Calculated properties

According to DFT (r2SCAN), a periodically ordered alloy containing 1 Sn_Ga per 8 Ga lattice sites in GaAs in #216 (electrically neutral F-43m cell of Ga7SnAs8, tensile test along [111], fully relaxed apart from the imposed strain) has a distance between the Ga-As neighbours that the load stretches most (at 12.5% tensile strain) of 2.769 Å, a distance between the Ga-As neighbours that the load stretches most (at 15% tensile strain) of 2.870 Å, a distance between the Ga-As neighbours that the load stretches most (at 16.4% tensile strain) of 2.949 Å, a distance between the Ga-As neighbours that the load stretches most (at 17.5% tensile strain) of 2.995 Å, a distance between the Ga-As neighbours that the load stretches most (at 18.1% tensile strain) of 3.039 Å and a distance between the Ga-As neighbours that the load stretches most (at 18.8% tensile strain) of 3.103 Å.